At the DFT-r2SCAN level, Pt2PbSn in No. 187 shows a G-modulus of 40 GPa and an elastic modulus of 109 GPa.
According to r²SCAN+rVV10, K2CuAlF6 in No. 139 has a cell volume per atom of 13.1 Å3/atom.
At the r²SCAN+rVV10 level, MgGe4Se5 in No. 166 shows a cell volume per atom of 21.8 Å3/atom.
At the r²SCAN+rVV10 level, CsCuTeS3 in P213 shows a cell volume per atom of 30.5 Å3/atom.
According to r²SCAN+rVV10, the Li2In2GeSe6(110) surface in No. 9 (remark: perhaps lowered by a distortion) has a surface energy per unit area of 0.42 J/m2.
According to r²SCAN+rVV10, a neutral O monovacancy in alpha-V2O5 in No. 59 has a change in total supercell magnetisation on introducing a vacancy of 1.98 μ_B.
According to DFT-r2SCAN, ZrCu2Ge2 in No. 139 has a heat of formation of -0.32 eV atom⁻¹.
At the DFT-r2SCAN level, the Zr2Ir6B(331) surface in No. 225 shows a workfunction of 4.49 eV.
At the the study of adsorption in HSE06 (starting from r²SCAN's structures) level, the A15 W(100) surface shows an E_ads(H) from HSE06 of -1.05 eV, an E_ads(Cl) from HSE06 of -2.29 eV and a hydrogen adsorption energy minus chlorine adsorption energy with the HSE06 hybrid functional of 1.24 eV.
At the DFT-r2SCAN level, La2Ga2Sb in No. 166 shows a mass density of 6.33 g/cm3, a signed distance to the hull of all other phases (positive above) of 50 meV per atom, an E_coh of 4.27 eV atom⁻¹ and a density of states at the Fermi level of 0.44 per eV per atom.
According to r²SCAN+U, Zn2VF6 in No. 136 (remark: the magnetic order is undecided) has a maximum local magnetic moment of 2.28 μ_B, a net magnetization of 0.33 T and an E(lowest non-FM order) − E(FM) of 0.0 meV per magnetic atom.
At the DFT-r2SCAN level, RhV4S8 in No. 2 shows a cell volume per atom of 17.0 Å3/atom.
At the DFT-r2SCAN level, He in an interstitial position in Sc2Hf3P6 in No. 12 (remark: in a cell of 22 atoms) shows a binding energy of a single interstitial He atom of -0.49 eV and a lattice volume expansion due to a single helium interstitial of 3.6 Å³.
At the DFT-PBEsol level, BeAl2C2 in I-42d shows a bulk modulus B0 of 173 GPa.
According to r²SCAN+rVV10, CdBe4Te5 in No. 160 has a net magnetic moment μ of 0.00 μ_B/atom.
According to r²SCAN+U, CrIrWO6 in No. 102 has a mass density of 9.06 g/cm3 and a signed distance to the hull of all other phases (positive above) of 68 meV per atom.